Computed values

Task: estimate the r2SCAN meta-GGA result for H7 Mg3 Mn1 in P63/mmc, No. 194.
Answer: manganese 3d occupation number per atom 6.6, mean energy of the filled manganese 3d states measured from the valence band edge -0.98 eV, hydrogen 1s occupation number per atom 1.5 and mean energy of the filled hydrogen 1s states measured from the valence band edge -4.55 eV

Task: estimate the r2SCAN meta-GGA result for Al2 Co3 Y1 in P6/mmm, No. 191.
Answer: yttrium 4d occupation number per atom 2.2, normalized first moment of the occupied Y 4d projected density of states about EF -2.26 eV, cobalt 3d occupation number per atom 7.9, normalized first moment of the occupied Co 3d projected density of states about EF -2.01 eV, aluminum 3p occupation number per atom 2.4 and normalized first moment of the occupied Al 3p projected density of states about EF -3.29 eV

Task: estimate the r2SCAN meta-GGA result for Cu1 Fe2 Pd1 Pt4 in P4mm, No. 99.
Answer: iron 3d occupation number per atom 6.5, normalized first moment of the occupied Fe 3d projected density of states about EF -3.40 eV, palladium 4d occupation number per atom 9.3, normalized first moment of the occupied Pd 4d projected density of states about EF -2.62 eV, platinum 5d occupation number per atom 9.0 and normalized first moment of the occupied Pt 5d projected density of states about EF -3.43 eV

Task: estimate the r2SCAN meta-GGA result for Sc2MnFe5B2 in P4/mbm.
Answer: boron 2p occupation number per atom 2.8 and normalized first moment of the occupied B 2p projected density of states about EF -3.70 eV

Task: estimate the r2SCAN meta-GGA result for Cr4 Ga1 N2 Zn1 in P-6m2, No. 187.
Answer: gallium 4p occupation number per atom 2.3, normalized first moment of the occupied Ga 4p projected density of states about EF -4.04 eV, nitrogen 2p occupation number per atom 4.2 and normalized first moment of the occupied N 2p projected density of states about EF -5.80 eV

Task: estimate the r2SCAN meta-GGA result for Zr4FeCoAs2 in Pm.
Answer: zirconium 4d occupation number per atom 3.1, normalized first moment of the occupied Zr 4d projected density of states about EF -2.04 eV, iron 3d occupation number per atom 6.7, normalized first moment of the occupied Fe 3d projected density of states about EF -2.27 eV, cobalt 3d occupation number per atom 7.9 and normalized first moment of the occupied Co 3d projected density of states about EF -1.78 eV

Task: estimate the r2SCAN meta-GGA result for Ba1 Ga1 Sr2 in P4/mmm, No. 123.
Answer: barium 5p occupation number per atom 6.0, normalized first moment of the occupied Ba 5p projected density of states about EF -14.62 eV, gallium 4s occupation number per atom 1.7, normalized first moment of the occupied Ga 4s projected density of states about EF -5.66 eV, gallium 4p occupation number per atom 3.0 and normalized first moment of the occupied Ga 4p projected density of states about EF -1.05 eV

Q: What does r2SCAN+rVV10 give for COS in R3m?
A: The carbon 2p occupation number per atom is 1.9, the mean energy of the filled carbon 2p states measured from the valence band edge is -4.73 eV, the oxygen 2p occupation number per atom is 4.4, the mean energy of the filled oxygen 2p states measured from the valence band edge is -4.61 eV, the sulfur 3p occupation number per atom is 4.0 and the mean energy of the filled sulfur 3p states measured from the valence band edge is -1.43 eV.

Q: What does r2SCAN+rVV10 give for H8 Mg5 O9 in P-3m1, No. 164?
A: The oxygen 2p occupation number per atom is 5.3, the mean energy of the filled oxygen 2p states measured from the valence band edge is -2.61 eV, the hydrogen 1s occupation number per atom is 0.3 and the mean energy of the filled hydrogen 1s states measured from the valence band edge is -5.80 eV.

Task: estimate the r2SCAN meta-GGA result for Al1 Cr3 V1 in Cm, No. 8.
Answer: vanadium 3d occupation number per atom 3.9, normalized first moment of the occupied V 3d projected density of states about EF -1.46 eV, chromium 3d occupation number per atom 5.1, normalized first moment of the occupied Cr 3d projected density of states about EF -1.90 eV, aluminum 3p occupation number per atom 2.5 and normalized first moment of the occupied Al 3p projected density of states about EF -2.88 eV

Task: estimate the r2SCAN meta-GGA result for As4 Hf1 Ni2 Pd2 Zr2 in Pm, No. 6.
Answer: palladium 4d occupation number per atom 9.2, normalized first moment of the occupied Pd 4d projected density of states about EF -3.79 eV, arsenic 4s occupation number per atom 1.5, normalized first moment of the occupied As 4s projected density of states about EF -12.18 eV, arsenic 4p occupation number per atom 3.8 and normalized first moment of the occupied As 4p projected density of states about EF -4.28 eV

Q: What does r2SCAN meta-GGA give for Sr4CaCr2O6S2 in P-4m2?
A: The chromium 3d occupation number per atom is 4.2, the mean energy of the filled chromium 3d states measured from the valence band edge is -2.33 eV, the oxygen 2p occupation number per atom is 5.2, the mean energy of the filled oxygen 2p states measured from the valence band edge is -3.48 eV, the sulfur 3p occupation number per atom is 5.4 and the mean energy of the filled sulfur 3p states measured from the valence band edge is -2.78 eV.